Simulation summary

When a (100) slab of BaH₂TeO₂F₄ (space group No. 31) (8.2 Å slab) is calculated with GGA-PBEsol, the electron affinity is 2.28 eV.

When an iridium dopant on a tantalum site in M-YTaO₄ (space group No. 15) (site fraction 1/4) is calculated with HSE, the lattice constant a is 6.903 Å, the lattice constant b is 10.93 Å, the lattice constant c is 5.032 Å, the mean distance from the doped site to its 4 nearest neighbours is 1.910 Å and the change in volume per atom is -0.226 %.